DFT results

Crystal, Functional, log10 k_f(200 °C) in s⁻¹, log10 k_f(300 °C) in s⁻¹, log10 k_f(400 °C) in s⁻¹, "log10 of the reverse rate constant in s⁻¹ at 300 °C, per site at unit coverages"
decomposition of surface-bound CH3C to surface-bound CH2C and hydrogen adatom on Co(0001), harmonic transition-state theory on RPBE//rev-vdW-DF2, 3.9, 5.3, 6.3, 8.1